formula  case  method  remark  result
amorphous In2O3 (a-In2O3)  O atom (neighbours In at 2.16 Å (which has 5 O), In at 2.16 Å (5 O), In at 2.23 Å (5 O), In at 2.28 Å (5 O); 2.29 Å from the defect) at an O vacancy (charge +2; the missing O was bonded to 4 In; nearest metals In at 2.2 Å, In at 2.4 Å, In at 2.4 Å, In at 2.7 Å and In at 4.0 Å), convolved with a 1 eV broadening function, energies calibrated on the observed peak of ZnO  LAK with a full core hole on r2SCAN geometries  such values missed their lab check; a learned potential made the glass  O K-edge absorption onset at a cross section of 0.25 Mb 531.58 eV; intensity-weighted mean energy of the O K-edge absorption (528–548 eV) 538.26 eV; photon energy of the 1st of 2 absorption maxima at the oxygen K edge 533.6 eV; absorption peak position E_peak at the O K edge (peak 2 of 2) 539.3 eV
amorphous oxide with a metal composition of In:Ga:Zn = 4:2:3  mean spectrum of 8 random O atoms, defect-free quenched configuration #3, spectral broadening 1 eV, measured ZnO peak used as the energy calibration standard  r2SCAN with half a core hole  such values missed their lab check; a learned potential made the glass  O K-edge absorption onset at a cross section of 0.25 Mb 531.99 eV; intensity-weighted mean energy of the O K-edge absorption (528–548 eV) 538.83 eV; photon energy of the 1st of 2 absorption maxima at the oxygen K edge 535.6 eV; absorption peak position E_peak at the O K edge (peak 2 of 2) 538.4 eV
amorphous oxide with a metal composition of In:Ga:Zn = 1:1:2  O atom (neighbours Ga at 1.82 Å (which has 4 O), Zn at 1.93 Å (4 O), In at 2.29 Å (6 O)), defect-free quenched configuration #4, spectral broadening 1 eV, measured ZnO peak used as the energy calibration standard  r2SCAN with a full core hole  such values missed their lab check; a learned potential made the glass  O K-edge absorption onset at a cross section of 0.25 Mb 531.73 eV; intensity-weighted mean energy of the O K-edge absorption (528–548 eV) 538.27 eV; photon energy of the 1st of 2 absorption maxima at the oxygen K edge 533.9 eV; absorption peak position E_peak at the O K edge (peak 2 of 2) 545.6 eV
amorphous oxide with a metal composition of In:Ga:Zn = 1:3:2  mean spectrum of 8 random O atoms, defect-free quenched configuration #3, spectral broadening 1 eV, measured ZnO peak used as the energy calibration standard  r2SCAN with a full core hole  such values missed their lab check; a learned potential made the glass  O K-edge absorption onset at a cross section of 0.25 Mb 532.02 eV; intensity-weighted mean energy of the O K-edge absorption (528–548 eV) 538.59 eV; photon energy of the 1st of 3 absorption maxima at the oxygen K edge 534.4 eV; absorption peak position E_peak at the O K edge (peak 2 of 3) 537.7 eV; O K-edge absorption peak energy (3rd of 3 peaks) 540.5 eV
amorphous oxide with a metal composition of In:Ga:Zn = 5:1:3  O atom (neighbours Zn at 2.01 Å (which has 4 O), In at 2.11 Å (5 O), In at 2.17 Å (7 O), In at 2.30 Å (6 O); 2.51 Å from the defect) at an O vacancy (charge +2; the missing O was bonded to 2 In and 1 Zn; nearest metals Zn at 2.0 Å, In at 2.4 Å, In at 2.5 Å, In at 3.4 Å and In at 3.5 Å), convolved with a 1 eV broadening function, energies calibrated on the observed peak of ZnO  r2SCAN with a full core hole  such values missed their lab check; a learned potential made the glass  O K-edge absorption onset at a cross section of 0.25 Mb 531.60 eV; intensity-weighted mean energy of the O K-edge absorption (528–548 eV) 538.16 eV; photon energy of the 1st of 3 absorption maxima at the oxygen K edge 534.0 eV; absorption peak position E_peak at the O K edge (peak 2 of 3) 539.3 eV; O K-edge absorption peak energy (3rd of 3 peaks) 545.2 eV
amorphous In-Ga-Zn oxide (In:Ga:Zn = 10:1:1)  O atom (neighbours Ga at 1.90 Å (which has 4 O), In at 2.09 Å (5 O), In at 2.29 Å (6 O), In at 2.29 Å (4 O); 2.69 Å from the defect) at an O vacancy (charge 0; the missing O was bonded to 3 In; nearest metals In at 2.0 Å, In at 2.1 Å, In at 2.3 Å, In at 2.9 Å and Zn at 3.2 Å), 1 eV broadening, energy scale calibrated to ZnO's measured peak  LAK with a full core hole on r2SCAN geometries  such values missed their lab check; a learned potential made the glass; it may ionize in a larger cell  O K-edge absorption onset at a cross section of 0.25 Mb 531.50 eV; intensity-weighted mean energy of the O K-edge absorption (528–548 eV) 538.25 eV; photon energy of the 1st of 3 absorption maxima at the oxygen K edge 532.5 eV; absorption peak position E_peak at the O K edge (peak 2 of 3) 534.2 eV; O K-edge absorption peak energy (3rd of 3 peaks) 537.1 eV
low-density a-InGaZnO4 (ρ = 5.53 g/cm³)  O atom (neighbours Ga at 1.90 Å (which has 4 O), Ga at 1.94 Å (5 O), Zn at 1.99 Å (4 O), In at 2.24 Å (6 O)), defect-free quenched configuration #1, spectral broadening 1 eV, measured ZnO peak used as the energy calibration standard  r2SCAN with half a core hole  such values missed their lab check; a learned potential made the glass  O K-edge absorption onset at a cross section of 0.25 Mb 532.55 eV; intensity-weighted mean energy of the O K-edge absorption (528–548 eV) 539.25 eV; photon energy of the 1st of 2 absorption maxima at the oxygen K edge 533.9 eV; absorption peak position E_peak at the O K edge (peak 2 of 2) 537.8 eV
amorphous Ga2O3 (a-Ga2O3)  O atom (of a hydroxyl; neighbours Ga at 1.85 Å (which has 4 O), Ga at 1.94 Å (5 O); H at 1.008 Å; 1.01 Å from the defect) at interstitial H (charge +1; as a hydroxyl; nearest metals Ga at 2.2 Å, Ga at 2.3 Å, Ga at 2.6 Å, Ga at 2.9 Å and Ga at 2.9 Å), convolved with a 1 eV broadening function, energies calibrated on the observed peak of ZnO  r2SCAN with a full core hole  such values missed their lab check; a learned potential made the glass; includes a lasting rearrangement of the glass  O K-edge absorption onset at a cross section of 0.25 Mb 533.83 eV; intensity-weighted mean energy of the O K-edge absorption (528–548 eV) 540.06 eV; O K-edge absorption peak energy (single peak) 539.7 eV
amorphous oxide with a metal composition of In:Ga:Zn = 3:1:2  O atom (neighbours Zn at 1.98 Å (which has 4 O), In at 2.14 Å (6 O), In at 2.23 Å (6 O), In at 2.24 Å (6 O)), defect-free quenched configuration #2, spectral broadening 1 eV, measured ZnO peak used as the energy calibration standard  r2SCAN with half a core hole  such values missed their lab check; a learned potential made the glass  O K-edge absorption onset at a cross section of 0.25 Mb 531.58 eV; intensity-weighted mean energy of the O K-edge absorption (528–548 eV) 538.50 eV; photon energy of the 1st of 6 absorption maxima at the oxygen K edge 533.3 eV; absorption peak position E_peak at the O K edge (peak 2 of 6) 534.5 eV; O K-edge absorption peak energy (3rd of 6 peaks) 536.5 eV; energy of the 4th of 6 peaks in the oxygen K-edge X-ray absorption spectrum 537.9 eV
amorphous In-Ga-Zn oxide (In:Ga:Zn = 3:1:1)  O atom (neighbours Zn at 1.94 Å (which has 4 O), In at 2.07 Å (6 O), In at 2.14 Å (5 O)), defect-free, quenched sample 1, 1 eV broadening, energy scale calibrated to ZnO's measured peak  r2SCAN with a full core hole  such values missed their lab check; a learned potential made the glass  O K-edge absorption onset at a cross section of 0.25 Mb 531.03 eV; intensity-weighted mean energy of the O K-edge absorption (528–548 eV) 538.31 eV; photon energy of the 1st of 3 absorption maxima at the oxygen K edge 533.1 eV; absorption peak position E_peak at the O K edge (peak 2 of 3) 535.7 eV; O K-edge absorption peak energy (3rd of 3 peaks) 540.5 eV
amorphous In-Ga oxide (In:Ga = 1:1)  O atom (neighbours Ga at 1.80 Å (which has 4 O), Ga at 1.96 Å (5 O), In at 2.05 Å (7 O)), defect-free, quenched sample 1, 1 eV broadening, energy scale calibrated to ZnO's measured peak  r2SCAN with half a core hole  such values missed their lab check; a learned potential made the glass  O K-edge absorption onset at a cross section of 0.25 Mb 532.45 eV; intensity-weighted mean energy of the O K-edge absorption (528–548 eV) 539.47 eV; photon energy of the 1st of 4 absorption maxima at the oxygen K edge 534.7 eV; absorption peak position E_peak at the O K edge (peak 2 of 4) 537.0 eV; O K-edge absorption peak energy (3rd of 4 peaks) 541.2 eV; energy of the 4th of 4 peaks in the oxygen K-edge X-ray absorption spectrum 544.1 eV
amorphous oxide with a metal composition of In:Ga:Zn = 2:2:1  O atom (neighbours Ga at 1.84 Å (which has 4 O), In at 2.17 Å (6 O), In at 2.22 Å (6 O)), defect-free quenched configuration #3, spectral broadening 1 eV, measured ZnO peak used as the energy calibration standard  LAK with a full core hole on r2SCAN geometries  such values missed their lab check; a learned potential made the glass  O K-edge absorption onset at a cross section of 0.25 Mb 531.68 eV; intensity-weighted mean energy of the O K-edge absorption (528–548 eV) 538.02 eV; photon energy of the 1st of 2 absorption maxima at the oxygen K edge 533.5 eV; absorption peak position E_peak at the O K edge (peak 2 of 2) 536.8 eV
amorphous In-Zn-O with In:Zn = 1:1  random O atom, no defects  r2SCAN with a full core hole  such values missed their lab check; a learned potential made the glass  mean O K-edge absorption onset over 32 sites (cross-section threshold 0.25 Mb, 1 eV broadening, calibrated to the measured ZnO peak) 531.61 eV; O K-edge XANES onset energy (minimum across 32 sites, 0.25 Mb cross-section criterion, 1 eV broadening, energy scale aligned with the measured ZnO peak) 530.75 eV; maximum O K-edge absorption onset over 32 sites (cross-section threshold 0.25 Mb, 1 eV broadening, calibrated to the measured ZnO peak) 532.30 eV; 1σ scatter of the O K-edge XAS onset over 32 sites 0.40 eV; photon energy at which the O K-edge cross-section first reaches 0.25 Mb, averaged over the 10 sites bonded to 2 In and 2 Zn (1 eV broadening, calibrated to the measured ZnO peak) 531.86 eV; photon energy at which the O K-edge cross-section first reaches 0.25 Mb, averaged over the 9 sites bonded to 3 In and 1 Zn (1 eV broadening, calibrated to the measured ZnO peak) 531.53 eV
amorphous oxide with a metal composition of In:Ga:Zn = 1:3:6  O atom (neighbours Zn at 1.93 Å (which has 4 O), Zn at 1.96 Å (4 O), Zn at 2.03 Å (5 O), In at 2.21 Å (5 O)), defect-free quenched configuration #3, spectral broadening 1 eV, measured ZnO peak used as the energy calibration standard  LAK with a full core hole on r2SCAN geometries  such values missed their lab check; a learned potential made the glass  O K-edge absorption onset at a cross section of 0.25 Mb 532.05 eV; intensity-weighted mean energy of the O K-edge absorption (528–548 eV) 538.68 eV; photon energy of the 1st of 3 absorption maxima at the oxygen K edge 533.9 eV; absorption peak position E_peak at the O K edge (peak 2 of 3) 538.8 eV; O K-edge absorption peak energy (3rd of 3 peaks) 542.8 eV
amorphous oxide with a metal composition of In:Ga:Zn = 1:1:4  O atom (neighbours Zn at 1.95 Å (which has 4 O), Zn at 1.97 Å (3 O), Zn at 2.00 Å (4 O), In at 2.30 Å (5 O); 1.88 Å from the defect) at an O vacancy (charge +2; the missing O was bonded to 1 In and 3 Zn; nearest metals In at 2.0 Å, Zn at 2.4 Å, Zn at 2.4 Å, Zn at 2.5 Å and Zn at 3.1 Å), convolved with a 1 eV broadening function, energies calibrated on the observed peak of ZnO  LAK with a full core hole on r2SCAN geometries  such values missed their lab check; a learned potential made the glass  O K-edge absorption onset at a cross section of 0.25 Mb 531.68 eV; intensity-weighted mean energy of the O K-edge absorption (528–548 eV) 538.36 eV; photon energy of the 1st of 4 absorption maxima at the oxygen K edge 532.8 eV; absorption peak position E_peak at the O K edge (peak 2 of 4) 536.3 eV; O K-edge absorption peak energy (3rd of 4 peaks) 538.7 eV; energy of the 4th of 4 peaks in the oxygen K-edge X-ray absorption spectrum 541.0 eV
amorphous oxide with a metal composition of In:Ga:Zn = 5:1:6  O atom (neighbours Zn at 1.98 Å (which has 4 O), In at 2.10 Å (6 O), In at 2.15 Å (6 O), In at 2.28 Å (6 O)), defect-free quenched configuration #3, spectral broadening 1 eV, measured ZnO peak used as the energy calibration standard  LAK with a full core hole on r2SCAN geometries  such values missed their lab check; a learned potential made the glass  O K-edge absorption onset at a cross section of 0.25 Mb 531.52 eV; intensity-weighted mean energy of the O K-edge absorption (528–548 eV) 538.40 eV; photon energy of the 1st of 4 absorption maxima at the oxygen K edge 534.4 eV; absorption peak position E_peak at the O K edge (peak 2 of 4) 537.1 eV; O K-edge absorption peak energy (3rd of 4 peaks) 540.4 eV; energy of the 4th of 4 peaks in the oxygen K-edge X-ray absorption spectrum 544.7 eV